First-principles data

compound; case; functional; remark; segregation energy of Be from the film's middle, negative if favorable [eV per Be]
a free-standing (001) film of 6 cation layers cut from monoclinic (P21/c) ZrO2; 2×1 cell, bare, doped with 1 Be for Zr and 1 O vacancy per 54 Å² cell, dopants in the second cation layer; one-shot HSE06 on r2SCAN+rVV10 orbitals and geometries; "the same calculation in r2SCAN+rVV10 missed its lab check; the doped film is only metastable with the dopants in the middle"; -0.723